r2SCAN gives ThCoC (P42/mmc) a density of 10.10 g/cm³, an energy above competing phases of 2 meV/atom, a cohesive energy of 6.40 eV/atom and a states at Fermi level of 0.43 per eV per atom.